Calculated properties

LDA run on Ge3S3Se2Te (P3m1) finished: D(E) averaged from about 0.2 eV below to about 0.2 eV above E_F = 0.358 states/eV per atom
PBEsol run on Hf6PtAl2 (#189), at 4 GPa finished: D(E) averaged from about 0.2 eV below to about 0.2 eV above E_F = 0.841 states/eV per atom